DFT results

ScIr5SnB3 (scandium iridium tin boride) (space group Pmc21, No. 26) was studied in r2SCAN, where its magnetic moment equals 0.00 μB/atom.
copper stannate (space group P-1, No. 2) was studied in r2SCAN+rVV10, where its magnetic moment equals 0.00 μB/atom.
Within r2SCAN, cubic Laves phase PrPt2 (remark: 4f moments left out) is found to have a magnetic moment of 0.00 μB/atom.
Within r2SCAN+U+rVV10, Cs4MnCl6 (cesium manganese chloride) (space group P4/mnc, No. 128) (remark: the magnetic order is undecided) is found to have a magnetic moment of 0.45 μB/atom.
Within r2SCAN+U, FeMoO3 (iron molybdenum oxide) (space group R-3, No. 148) is found to have a magnetic moment of 0.00 μB/atom.
Within r2SCAN+rVV10, CoTiW2S6 (cobalt titanium tungsten sulfide) (space group P-6m2, No. 187) (remark: the magnetic order is undecided) is found to have a magnetic moment of 0.00 μB/atom.
Within r2SCAN+U, sodium nickel oxide (space group Pna21, No. 33) is found to have a magnetic moment of 0.00 μB/atom.
Be3BO4 (space group P-42m, No. 111) was studied in HSE06, where its magnetic moment equals 0.00 μB/atom.